Computed values

KF(100) deposited on AlP(110)
functional: r2SCAN+rVV10
W_sep: 0.662 J/m2
closest atomic contact across the interface: 1.75 angstrom
potential step due to the interface dipole: -3.35 eV

rhombohedral Al2O3(01-12) deposited on CdCN2(01-12), coincidence cell 2
functional: r2SCAN+rVV10
W_sep: 1.26 J/m2
closest atomic contact across the interface: 2.01 angstrom
potential step due to the interface dipole: 1.21 eV

monolayer InSe/TiN(110)
functional: r2SCAN+rVV10 with HSE06 band edges
remark: the sheet didn't stay whole; this method failed a lab check: a barrier's change between two contacts, against spectra
n-type barrier height: 0.629 eV
p-type barrier height: 1.78 eV

ScAlN2(010) [wurtzite (10-10)]/YOF(0001) heterojunction
functional: r2SCAN+rVV10 with HSE06 band edges
valence band offset ΔE_v (positive if lower in the substrate): 3.03 eV
conduction band offset ΔE_c (positive if lower in the substrate): 0.579 eV

ErTaIr6 intermetallic [P4/mmm]
functional: DFT-r2SCAN
formation energy ΔE_cp relative to the most competing phases: 52 meV per atom
N(E_F): 0.68 per eV per atom

TiN(100) deposited on CaCl2(100)
functional: r2SCAN+rVV10
closest atomic contact across the interface: 2.72 angstrom
potential step due to the interface dipole: -0.467 eV

BaNiF6(10-10) deposited on In2O3(100)
functional: r2SCAN+rVV10
closest atomic contact across the interface: 2.15 angstrom

Ti3P [I-4]
functional: DFT-r2SCAN
net spin moment: 0.00 μB per atom

AgScSe2(10-10)/CdTe(100) heterojunction
functional: r2SCAN+rVV10 with HSE06 band edges
valence band offset ΔE_v (positive if lower in the substrate): 0.0821 eV
conduction band offset ΔE_c (positive if lower in the substrate): 0.141 eV

cubic ZnS(100) deposited on SrBi2Ta2O9(100)
functional: r2SCAN+rVV10
closest atomic contact across the interface: 1.97 angstrom
potential step due to the interface dipole: 0.821 eV

T2-Ta5SiB2, (114) facet
functional: DFT-r2SCAN
surface energy: 3.18 J/m2

hexagonal La(0001)/SrTiO3(100) Schottky contact
functional: r2SCAN+rVV10 with HSE06 band edges
remark: this method failed a lab check: a barrier's change between two metals on one substrate
n-type barrier height: 0.163 eV
p-type barrier height: 3.17 eV